Calculated properties

At the PBEsol + SOC level, PaAs (Fm-3m) shows an ω_p of 2.5 eV, a ⟨v_F²⟩^(1/2) of 0.19 ×10⁶ m/s, a sum of the spin-up and spin-down DOS at the Fermi energy of 1.43 per eV per atom, a λ_e-ph of 0.09, a transport electron-phonon coupling constant of 0.09 and a median phonon energy weighted by α_tr²F(ω)/ω of 13 meV.
At the PBEsol + SOC level, cubic Hf₃In (Pm-3m) shows an ω_p of 3.6 eV, a ⟨v_F²⟩^(1/2) of 0.39 ×10⁶ m/s, a sum of the spin-up and spin-down DOS at the Fermi energy of 0.70 per eV per atom, a λ_e-ph of 0.35, a transport electron-phonon coupling constant of 0.35 and a median phonon energy weighted by α_tr²F(ω)/ω of 13 meV.
According to r²SCAN, hexagonal Zr₂NiAsP (P6₃/mmc) has an ω_p of 2.3 eV, a ⟨v_F²⟩^(1/2) of 0.46 ×10⁶ m/s, a sum of the spin-up and spin-down DOS at the Fermi energy of 0.16 per eV per atom, a λ_e-ph of 0.19, a transport electron-phonon coupling constant of 0.20 and a median phonon energy weighted by α_tr²F(ω)/ω of 19 meV.
At the r²SCAN level, hexagonal ordered HfAs₀.₅P₀.₅ (P6₃/mmc) shows an ω_p of 3.1 eV, a ⟨v_F²⟩^(1/2) of 0.57 ×10⁶ m/s, a sum of the spin-up and spin-down DOS at the Fermi energy of 0.22 per eV per atom, a λ_e-ph of 0.18, a transport electron-phonon coupling constant of 0.21 and a median phonon energy weighted by α_tr²F(ω)/ω of 14 meV.
At the r²SCAN level, Ti6CN (P-31c) shows an ω_p of 1.8 eV, a ⟨v_F²⟩^(1/2) of 0.14 ×10⁶ m/s, a sum of the spin-up and spin-down DOS at the Fermi energy of 0.86 per eV per atom, a λ_e-ph of 0.84, a transport electron-phonon coupling constant of 0.82 and a median phonon energy weighted by α_tr²F(ω)/ω of 23 meV.
At the r²SCAN level, hexagonal YNi₄B (P6/mmm) shows an ω_p of 3.6 eV, a ⟨v_F²⟩^(1/2) of 0.41 ×10⁶ m/s, a sum of the spin-up and spin-down DOS at the Fermi energy of 0.36 per eV per atom, a λ_e-ph of 0.23, a transport electron-phonon coupling constant of 0.22 and a median phonon energy weighted by α_tr²F(ω)/ω of 17 meV.
At the PBEsol + SOC level, L11 PtCu (R-3m) shows an ω_p of 6.4 eV, a ⟨v_F²⟩^(1/2) of 0.71 ×10⁶ m/s, a sum of the spin-up and spin-down DOS at the Fermi energy of 0.40 per eV per atom, a λ_e-ph of 0.15, a transport electron-phonon coupling constant of 0.15 and a median phonon energy weighted by α_tr²F(ω)/ω of 17 meV.
According to r²SCAN, ErIr3B2 (P6/mmm) has an ω_p of 4.4 eV, a ⟨v_F²⟩^(1/2) of 0.57 ×10⁶ m/s, an ω_log of 9.2 meV, a ħω̄_2 of 20 meV, an Eliashberg function moment 2∫ω α²F(ω) dω of 450 meV² and a phonon energy at which the cumulative electron-phonon coupling λ(ω) reaches half its total of 7.2 meV.
At the r²SCAN level, ZrGe (Pnma) shows an ω_p of 2.4 eV, a ⟨v_F²⟩^(1/2) of 0.49 ×10⁶ m/s, a sum of the spin-up and spin-down DOS at the Fermi energy of 0.17 per eV per atom, a λ_e-ph of 0.13, a transport electron-phonon coupling constant of 0.13 and a median phonon energy weighted by α_tr²F(ω)/ω of 19 meV.
According to r²SCAN, LaPdP (P63/mmc) has an ω_p of 1.7 eV, a ⟨v_F²⟩^(1/2) of 0.40 ×10⁶ m/s, a sum of the spin-up and spin-down DOS at the Fermi energy of 0.15 per eV per atom, a λ_e-ph of 0.16, a transport electron-phonon coupling constant of 0.17 and a median phonon energy weighted by α_tr²F(ω)/ω of 18 meV.
According to r²SCAN, CaGe (Cmcm) has an ω_p of 3.0 eV, a ⟨v_F²⟩^(1/2) of 0.51 ×10⁶ m/s, a sum of the spin-up and spin-down DOS at the Fermi energy of 0.32 per eV per atom, a λ_e-ph of 0.27, a transport electron-phonon coupling constant of 0.28 and a median phonon energy weighted by α_tr²F(ω)/ω of 19 meV.
According to PBEsol + SOC, CaPtSi (P213) has an ω_p of 2.7 eV, a ⟨v_F²⟩^(1/2) of 0.55 ×10⁶ m/s, an ω_log of 13 meV, a ħω̄_2 of 21 meV, an Eliashberg function moment 2∫ω α²F(ω) dω of 99 meV² and a phonon energy at which the cumulative electron-phonon coupling λ(ω) reaches half its total of 13 meV.